Calculated properties

According to DD-PBE0 on HSE06 geometries, Ti(Hf)–v(O) in HfO₂ (space group #29) (charge +1, spin 1/2, on the O site with 4 Hf at a mean 2.18 Å, about C1 symmetry, nucleus: O with 3 Hf at 2.09 to 2.32 Å and 1 Ti at 2.23 Å, 2.23 Å from the atom with the most spin) (remark: the electron may be partly the host's own) has a Fermi contact hyperfine coupling a_iso of ¹⁷O of -1.11 MHz, a uniaxial hyperfine constant b of the oxygen-17 nucleus (A∥ = a + 2b) of -1.88 MHz, a CQ(¹⁷O) of 1.06 MHz and a site spin magnetisation (Voronoi-cell integration) of 0.019 electrons.